First-principles data

Pd5Se2 (space group C2/c) was studied in r2SCAN, where its density equals 9.97 g/cm³, its energy above competing phases equals 38 meV/atom, its cohesive energy equals 3.85 eV/atom and its states at Fermi level equals 0.52 per eV per atom.
Nb2MnFeSi2 (space group P2_1/m) was studied in r2SCAN, where its mean energy of a set of vacancies equals 2.44 eV.
Within r2SCAN, Rb2KGaO(O2)2 (space group P-1) is found to have a shear modulus of 18 GPa and a Young's modulus of 46 GPa.
Within optB86b-vdW, AgBi(001) surface (space group Pmma) is found to have a surface energy of 0.41 J/m2.
Y12O12(CN2)4TeSe (space group P2/m) was studied in DD-RSH-CAM with spin-orbit coupling, where its calculated band gap equals 2.78 eV.
LiFe3Rh4 (space group Im-3m) was studied in r2SCAN, where its largest atomic moment equals 3.42 μB, its magnetisation equals 1.50 T, its size of the spin polarisation at Fermi level equals 17 % and its lead of parallel spins over the best other order equals 109 meV per magnetic atom.
Within r2SCAN, Ba7Ca16BeBr48 (space group P31m) is found to have a density of 3.42 g/cm³, an energy above competing phases of 41 meV/atom and a cohesive energy of 3.89 eV/atom.
ZnBeTe2 (space group I-42d) (carriers: holes) was studied in PBEsol, with HSE06's band energies, where its acoustic phonons' share of the holes' resistance, to the nearest 5% equals 10 % and its holes' density-of-states mass on HSE06's bands equals 0.69 mₑ.
Within r2SCAN+U, AuWSbO6 (space group C2221) is found to have a bulk modulus of 138 GPa.
Within r2SCANh, Si37C35 (space group P3m1) is found to have a density of 3.20 g/cm³ and an energy above competing phases of 58 meV/atom.
Be3AlN3 (space group P6_3/mmc) was studied in r2SCAN, where its volume equals 7.2 Å³/atom.
Within r2SCAN+rVV10, Ca3HfP2Se2 (space group R-3m) is found to have a density of 4.68 g/cm³, an energy above competing phases of 41 meV/atom, a cohesive energy of 5.09 eV/atom and a states at Fermi level of 0.03 per eV per atom.